Computed values

compound, case, theory, remark, Gibbs energy barrier at 25 °C (largest rise from the reactants or any minimum reached first) [kJ/mol], "log10 of the Eyring rate per bond in s⁻¹ (25 °C, 1 mol/L of etchant)"
cleavage of the Si–O bond by HF in water for the SiF3-OGe(OH)3 cluster model of oxidized SiGe, "3 extra explicit H2O, [etchant] = 1 M, associative pathway", LC-ωPBE-D3(BJ)/SMD//B3LYP-D4, this method missed its lab check, 35.0, 6.7